Computed values

YMn4Al8 [I4/mmm], double counting: fixed, kelvin: 600 by r2SCAN+DMFT at 600 K with a fixed double counting => proportion of states on the magnetic ions at the poorer edge of the DMFT band gap, defined as 0 if the gap is absent or set by a broad band 0.00 %
divanadium phosphide(11-21) surface [P-62m] by r2SCAN meta-GGA => specific surface energy 1.90 J m-2
FeIn2Ga2O6N [P63mc] by r2SCAN+U => magnetization M 0.00 μ_B/atom
VMo2S4 [C2/m] by r2SCAN meta-GGA => calculated density 5.32 g/cm3, energy relative to competing phases 21 meV per atom, cohesive energy per atom 4.95 eV per atom
Mn4Si2B(0 0 1) surface [I4/mmm] by r2SCAN meta-GGA => workfunction 4.10 eV
Mo4O11 [Pc] by r2SCAN+U => elastic shear modulus 30 GPa, E-modulus 69 GPa
Cu16Be3Al2 [Fm-3m] by r2SCAN meta-GGA => elastic shear modulus 44 GPa, E-modulus 121 GPa
YHfSnN3 [P3m1] by r2SCAN+rVV10 => theoretical E_gap 1.66 eV
Nb5S8 [P312] by r2SCAN+rVV10 => cell volume per atom 18.5 Å³ per atom
CaNbO3 [Pnma] by r2SCAN meta-GGA => bulk modulus B0 179 GPa
LiAlTe2 [Pna21] by HSE06 hybrid DFT => theoretical E_gap 3.15 eV
Rh2As [Fm-3m] by r2SCAN meta-GGA => elastic shear modulus 80 GPa, E-modulus 213 GPa